r2SCAN+rVV10 predicts that monoclinic UO(P2O7) in C2/m, No. 12 has a shortest P–O distance of 1.47 Å and a shortest U–O distance of 1.78 Å.
r2SCAN+rVV10 gives monoclinic Tl2MgSn2S6 in C2/m, No. 12 a shortest Sn–S distance of 2.56 Å, a shortest Mg–S distance of 2.62 Å and a shortest Tl–S distance of 3.16 Å.
DFT (r2SCAN) gives orthorhombic Ta3VMo8 in Immm, No. 71 a nearest-neighbour spacing d(Mo–Mo) of 2.68 Å, a shortest Ta–Mo distance of 2.74 Å and a shortest V–Mo distance of 2.74 Å.
r2SCAN+rVV10 predicts that monoclinic C18H14N2S4 in P2_1/c, No. 14 has a shortest C–H distance of 1.08 Å, a nearest-neighbour spacing d(C–C) of 1.37 Å, a shortest C–N distance of 1.37 Å and a shortest C–S distance of 1.72 Å.
DFT (r2SCAN) gives orthorhombic MgTi4 in Immm, No. 71 a nearest-neighbour spacing d(Ti–Ti) of 2.77 Å and a nearest-neighbour spacing d(Mg–Mg) of 2.97 Å.
r2SCAN+rVV10 predicts that tetragonal LaCeO2I2 in P4mm, No. 99 has a shortest Ce–O distance of 2.37 Å, a shortest La–O distance of 2.39 Å, a shortest Ce–I distance of 3.46 Å and a shortest La–I distance of 3.47 Å.
r2SCAN+rVV10 predicts that monoclinic AuSn6Se3S2 in C2/m, No. 12 has a shortest Au–Sn distance of 2.80 Å, a shortest Sn–S distance of 2.86 Å and a shortest Sn–Se distance of 2.94 Å.
r2SCAN+rVV10 gives Cd(NH3)2S in C2/c a shortest N–H distance of 1.01 Å, a shortest Cd–N distance of 2.32 Å and a shortest H–S distance of 2.44 Å.
r2SCAN+rVV10 gives hexagonal LiBa2AgP2 in P-6m2, No. 187 a shortest Ag–P distance of 2.59 Å, a shortest Li–P distance of 2.59 Å and a shortest Li–Ba distance of 3.39 Å.
r2SCAN+rVV10 gives monoclinic NaPaCl5 in C2/c, No. 15 a shortest Pa–Cl distance of 2.59 Å and a shortest Na–Cl distance of 2.74 Å.
DFT (r2SCAN) gives tetragonal Y2PtIn8 in P4/mmm, No. 123 a shortest Pt–In distance of 2.78 Å, a nearest-neighbour spacing d(In–In) of 3.03 Å and a shortest Y–In distance of 3.23 Å.
DFT (r2SCAN) predicts that monoclinic GdWN3 in P2_1/m, No. 11 has a shortest W–N distance of 1.79 Å and a shortest Gd–N distance of 2.31 Å.
r2SCAN+rVV10 predicts that monoclinic Sr2PdBr in P2_1/m, No. 11 has a nearest-neighbour spacing d(Pd–Pd) of 2.87 Å, a shortest Sr–Pd distance of 3.07 Å and a shortest Sr–Br distance of 3.32 Å.
r2SCAN+U gives tetragonal Rb2TlV2F7 in I4/mmm, No. 139 a shortest V–F distance of 2.08 Å, a shortest Rb–F distance of 2.80 Å and a shortest Tl–F distance of 2.95 Å.
r2SCAN+rVV10 predicts that Rb3CuMg2Cl9 in C2/m has a shortest Cu–Cl distance of 2.27 Å, a shortest Mg–Cl distance of 2.45 Å and a shortest Rb–Cl distance of 3.38 Å.
DFT (r2SCAN) predicts that cubic LiGd2Ru in Fm-3m, No. 225 has a shortest Gd–Ru distance of 3.03 Å and a shortest Li–Gd distance of 3.03 Å.